First-principles data

* Mg₂Ag₈Au [C2/m, no. 12]: DFT (r2SCAN) optical absorption per unit volume of a small spherical particle in water between 400 and 700 nm 31 μm²/μm³, optical absorption per unit volume of a small spherical particle in water between 700 and 1350 nm 0.88 μm²/μm³
* YRhB₄ [Pbam, no. 55]: DFT (r2SCAN) optical absorption per unit volume of a small spherical particle in water between 400 and 700 nm 12 μm²/μm³, optical absorption per unit volume of a small spherical particle in water between 700 and 1350 nm 5.9 μm²/μm³
* ScAu₃Al [C2/m, no. 12]: DFT (r2SCAN) optical absorption per unit volume of a small spherical particle in water between 400 and 700 nm 16 μm²/μm³, optical absorption per unit volume of a small spherical particle in water between 700 and 1350 nm 4.7 μm²/μm³
* ScRhCuZn [F-43m, no. 216]: DFT (r2SCAN) optical absorption per unit volume of a small spherical particle in water between 400 and 700 nm 20 μm²/μm³, optical absorption per unit volume of a small spherical particle in water between 700 and 1350 nm 6.8 μm²/μm³
* Sc₃Zr₃RuTe₂ [P-62m, no. 189]: DFT (r2SCAN) optical absorption per unit volume of a small spherical particle in water between 400 and 700 nm 16 μm²/μm³, optical absorption per unit volume of a small spherical particle in water between 700 and 1350 nm 4.4 μm²/μm³
* AgRh₂S₄ [Fd-3m, no. 227]: DFT (r2SCAN) optical absorption per unit volume of a small spherical particle in water between 400 and 700 nm 11 μm²/μm³, optical absorption per unit volume of a small spherical particle in water between 700 and 1350 nm 4.1 μm²/μm³
* PtCuZnGa [F-43m]: DFT (r2SCAN) optical absorption per unit volume of a small spherical particle in water between 400 and 700 nm 28 μm²/μm³, optical absorption per unit volume of a small spherical particle in water between 700 and 1350 nm 1.2 μm²/μm³
* Au₃Sb [Cmcm, no. 63]: DFT (r2SCAN) optical absorption per unit volume of a small spherical particle in water between 400 and 700 nm 15 μm²/μm³, optical absorption per unit volume of a small spherical particle in water between 700 and 1350 nm 3.4 μm²/μm³